DFT results

Task: estimate the optB86b-vdW on r2SCAN geometries result for Zn migration by the vacancy mechanism in TiB2 in P6/mmm (on Ti's site, paired with a vacancy of Ti, rich limits set by the pure elements or spontaneous vacancies, ignoring other compounds) (remark: the same calculation in r2SCAN missed its lab check; may not be converged with the cell's size; an upper bound; diffusion in real samples may be far faster).
Answer: activation energy of diffusion with equilibrium vacancies (Ti-rich) 10.36 eV and activation energy of diffusion with equilibrium vacancies (B-rich) 7.07 eV